Simulation summary

r2SCAN run on BaNiO2 in Cmcm, gold on the nickel site, site fraction 1/8 finished: unit-cell parameter a = 5.756 Å, b-axis length = 9.279 Å, c-axis lattice parameter = 4.808 Å, average of the 4 shortest interatomic distances from the doping site = 2.266 Å, relative change in mean atomic volume = 2.355 %